Task: estimate the rev-vdW-DF2 result for the band of the Si-H stretch of SiH bonded to Cl and two Ir (one mode per cell) at the reacting site before the step SiH2Cl* → SiH2* + Cl* (earlier: SiH2Cl2 dissociates at its bond to Cl) on bare (111)-oriented Ir (in-plane cell area of 1.0 nm²) (remark: such values missed their lab check in r2SCAN+rVV10; one H had left the Si atom beforehand, which the equation doesn't show).
Answer: wave number (harmonic) 2152 cm⁻¹

Q: What does r2SCAN on HSE06 geometries give for a vacancy–Sn defect pair (v$_{\mathrm{Ga}}$–Sn$_{\mathrm{Ga}}$) in wurtzite gallium nitride (P6$_3$mc, #186) (charge +1, spin 3/2, about Cs symmetry, nucleus: Ga with 4 N at 1.92 to 1.95 Å, 3.91 Å from the atom with the most spin, mean of 2 alike) (remark: the ground state is unsure)?
A: The e²qQ/h for ⁶⁹Ga is -13.7 MHz and the atomic spin population (Voronoi partitioning) is -0.006 electrons.

Task: estimate the r2SCAN result for Cl on Se's site next to interstitial H in zinc-blende ZnSe (F-43m) (charge 0, C2v symmetry, atom: the defect's Cl, with 4 Zn and 1 H as neighbours).
Answer: single-atom spring constant k$_{max}$ along the stiffest direction with all other atoms clamped 6.55 eV/Å², second-largest eigenvalue of the single-atom Hessian (all other atoms frozen) 4.93 eV/Å² and self-force constant along the softest principal axis with the rest of the lattice frozen 1.11 eV/Å²

Q: What does RPBE ΔSCF on r2SCAN+rVV10 geometries give for a Mo atom (in C5MoO5; bonded to 5 C, and to 2 Ta of the surface) of the adsorbed product of the step Mo(CO)6 → Mo(CO)5* + CO* on adsorbate-free Ta (110) facet (adsorbed at a surface density of 0.81 × 10¹⁴ per cm²) (remark: not checked against measurements; the product may have lower forms; less sure for a transition metal in a compound)?
A: The vacuum-referenced Mo 3d5/2 binding-energy shift from Mo bonded to 6 C in gas-phase molybdenum hexacarbonyl (using the adsorbate-free surface's work function) is -2.20 eV.

Task: estimate the HSE06 result for Na on Ca's site next to a vacancy of F in CaF2 (Fm-3m) (in its lowest form at each charge) (remark: the supercell may bias an open shell's anisotropy; not checked against measurements).
Answer: defect level E(+1/0) − E$_v$, hydrostatic strain with ΔV/V₀ = -1.5% 0.723 eV, defect level E(+1/0) − E$_v$, hydrostatic strain with ΔV/V₀ = +1.5% 0.751 eV, ε(+1/0) − E$_{VBM}$ at -2% (001) biaxial strain, lowest-energy orientation 0.702 eV, ε(+1/0) − E$_{VBM}$ at +2% (001) biaxial strain, lowest-energy orientation 0.742 eV, thermodynamic transition level (+1/0) relative to the valence band maximum, uniaxial stress along [110] giving -1% strain, energetically preferred orientation 0.740 eV and thermodynamic transition level (+1/0) relative to the valence band maximum, uniaxial stress along [110] giving +1% strain, energetically preferred orientation 0.741 eV

Task: estimate the LAK ΔSCF on r2SCAN geometries result for a Zn atom (with a share of the trapped electrons; neighbours O at 2.01, 2.16 and 2.20 Å; nearest metal Zn at 2.39 Å; 2.74 Å from the defect) at interstitial H (charge -1; as a hydroxyl; nearest metals Zn at 2.3 Å, Zn at 2.5 Å, Ga at 2.6 Å, Ga at 2.6 Å and Zn at 2.7 Å) in amorphous indium gallium zinc oxide with an atomic ratio of In:Ga:Zn = 1:3:6 (remark: not checked against measurements; a learned potential made the glass; it may ionize in a larger cell; metals trap two of the electrons, and in HSE06 such forms are almost never as stable as charge +1; without the cell's charged background, about 0.2 eV higher per unit of positive charge).
Answer: zinc 2p core-level binding energy minus its mean value in the film without defects -0.13 eV

Task: estimate the r2SCAN on r2SCAN+rVV10 geometries result for a surface Hf atom (bonded to 6 O, and to Cl of the adsorbate; 1.3 Å below the adsorbate-free surface's top heavy atom) beside reacted SiH3Cl (split into SiH3 (on O) and Cl (on Hf)) on amorphous HfO$_2$ surface at a coverage of 6.7 OH per nm² (adsorbed at a surface density of 0.84 × 10¹⁴ per cm²) (remark: one small patch, and a learned potential made the glass; other products may be lower).
Answer: ground-state Bader charge of Hf 2.66 e and Q$_{Bader}$ of Hf (final state, incl. core-hole charge) 2.78 e

Task: estimate the LAK on r2SCAN geometries result for an O atom (bonded to 2 In and 1 Ga; 3.56 Å from the defect) at an O vacancy (charge +2; the missing O was bonded to 3 In and 1 Zn; nearest metals In at 2.5 Å, In at 2.6 Å, Zn at 2.7 Å, In at 2.9 Å and In at 3.4 Å) in amorphous indium gallium zinc oxide with an atomic ratio of In:Ga:Zn = 3:1:1 (remark: such values missed their lab check; a learned potential made the glass).
Answer: ¹⁷O QCC (C_Q) 5.85 MHz

Task: estimate the rev-vdW-DF2 result for the band of the antisymmetric Al-F stretch of F bonded to two Al (one mode per cell) on amorphous Al$_2$O$_3$ with a surface fluorine concentration of 7.2 at./nm² (in-plane cell area of 1.1 nm²) (remark: not checked against measurements; one small patch, and a learned potential made the glass; less sure, as it couples to atoms that were held).
Answer: infrared intensity per cell for polarization perpendicular to the surface 1.6 km/mol

Task: estimate the r2SCAN result for the recoil ejection of Cl from the surface of clean MgO(100) after replacing O with 2 Cl at 0.7 nm⁻² (chlorine at the very top of the slab, attached through 2 Cl–Mg bonds, recoiling perpendicularly outward, 0 K, 1.41 nm² cell) (remark: on a coarse k-mesh that may miss the band edges).
Answer: theoretical VBM–CBM gap of the slab before the recoil kick 3.77 eV

Task: estimate the r2SCAN result for a Sb atom occupying a La lattice site (Sb$_{\mathrm{La}}$) in hexagonal lanthanum oxide (P$\bar{3}$m1, #164) (total magnetic moment 1 μB for q = -1 and 0 μB for q = -2, metastable configuration at q = -1) (remark: one charge is never the lowest (negative U)).
Answer: ΔQ (-1/-2) 6.69 amu^½ Å and largest single-atom relaxation between charge states -1 and -2 1.01 angstrom

Q: What does r2SCAN give for a Zn atom (neighbours O at 1.94, 1.95 and 2.04 Å; H at 1.71 Å; nearest metal Ga at 2.76 Å; 1.71 Å from the defect) at an O vacancy holding one H (charge 0; as H on metal; the missing O was bonded to 1 In and 2 Zn; nearest metals Zn at 1.8 Å, Zn at 1.9 Å, In at 2.5 Å, Zn at 2.8 Å and In at 3.0 Å) in amorphous indium gallium zinc oxide with an atomic ratio of In:Ga:Zn = 1:1:4 (remark: a learned potential made the glass; this form is never the stable one in HSE06)?
A: The s-orbital spin population in the atom's PAW sphere is 0.003 electrons, the spin-up minus spin-down p occupancy of the atom's PAW sphere is 0.005 electrons and the local d spin magnetization in the PAW sphere is 0.007 electrons.

Task: estimate the r2SCAN result for an In atom (bonded to 5 O; 3.18 Å from the defect) at interstitial H (charge +1; as a hydroxyl; nearest metals Zn at 2.5 Å, Zn at 2.6 Å, Zn at 2.6 Å, In at 2.6 Å and In at 2.8 Å) in a-In-Zn-O (cation ratio In:Zn = 1:1) (remark: not checked against measurements; a learned potential made the glass; without the cell's charged background, about 0.2 eV higher per unit of positive charge; with the core hole its sign may differ).
Answer: initial-state ΔBE(In 1s) vs. the In mean in the defect-free film 0.57 eV and initial-state ΔBE(In 1s) vs. the same atom without the defect 0.10 eV

Q: What does HSE06 give for a Sn–Hf defect pair (Sn$_{\mathrm{Si}}$–Hf$_{\mathrm{Si}}$) in quartz (silica) (P3$_2$21, #154) (charge +1, spin 1/2, about C1 symmetry, nucleus: Hf with 6 O at 1.89 to 2.76 Å, part of the defect, 2.28 Å from the atom with the most spin) (remark: the isotropic part lacks core polarization)?
A: The ¹⁷⁷Hf isotropic hyperfine parameter a$_{iso}$ is -20.4 MHz and the ¹⁷⁷Hf anisotropic hyperfine parameter b (A∥ = a + 2b) is -0.36 MHz.

Task: estimate the PBEsol result for tantalum atoms randomly occupying aluminum lattice sites in RuAl (ruthenium aluminide) (Pm$\bar{3}$m, #221) (Al-site fraction 12%, overall site fraction 6.1/100).
Answer: theoretical density 9.05 g/cm^3 and (V − V$_{perfect}$)/V$_{perfect}$ at equal number of lattice sites (uncertainty ≥ 0.5 pp) 2.2 %

Q: What does r2SCAN+rVV10//rev-vdW-DF2 give for the reaction Ni(PF3)* → Ni* + PF3* on Ni-terminated δ-Ni2Si(100) (axes b < a < c) precovered with 15.3 Si per nm² (in-plane cell area 1.05 nm²) (remark: the same calculation in rev-vdW-DF2 missed its lab check on clean surfaces' barriers)?
A: The intrinsic activation energy of the surface step, from the adsorbed reactant is 1.22 eV and the E$_a$ of the reverse step, with the products adsorbed apart as the reference is 0.22 eV.